First-principles data

[harmonic transition-state theory on r²SCAN+rVV10//rev-vdW-DF2] SiF₂I* → SiF₂* + I* on the Si-terminated NiSi₂(111) surface (remark: the same calculation in rev-vdW-DF2 missed its lab check on barriers): log10 of the forward rate constant in s⁻¹ (200 °C) = 4.8, log10 of the forward rate constant in s⁻¹ (300 °C) = 6.2, log10 of the forward rate constant in s⁻¹ (400 °C) = 7.1, log10 of the backward rate constant in s⁻¹ (300 °C, per site at unit coverages) = 6.7
[scalar-relativistic PBE0] isolated neutral Mn–La atom pair, most stable electronic state found within the spin-unrestricted approach (remark: unlike r2SCAN's): net number of unpaired spins (0.4 Å apart) = 2
[binary-encounter-Bethe (BEB) theory on Hartree-Fock orbitals with an ωB97M-V threshold] gaseous Ti(GeH3)Cl3, name: trichloro(germyl)titanium (remark: not checked against measurements; Hartree-Fock's electronic state may differ from DFT's): total electron-impact ionization cross section at 10 eV = 0.0410 Å², total electron-impact ionization cross section at 12 eV = 0.290 Å², total electron-impact ionization cross section at 15 eV = 1.77 Å², total electron-impact ionization cross section at 20 eV = 5.99 Å², total electron-impact ionization cross section at 30 eV = 11.4 Å², total electron-impact ionization cross section at 50 eV = 15.5 Å²
[HSE06 (partly with r²SCAN force constants) + T-matrix and Boltzmann transport] beta-Ga2O3 (space group C2/m), Nb on Ga's site, octahedral Ga site, charge +2, no free-carrier scattering, 1e20 defects/cm³ (remark: the same calculation in r2SCAN missed its lab check on dopants that give free carriers; the longest shear waves are probably too slow): mean phonon-defect scattering rate from the mass change alone (1 THz) = 0.0091 ns⁻¹